Simulation summary

formula	space group	theory	calculated band gap [eV]	lab value
SiO2	#4	HSE06@PBE	7.40	SiO2 (quartz, P3121): band gap 9.0 eV (approximate)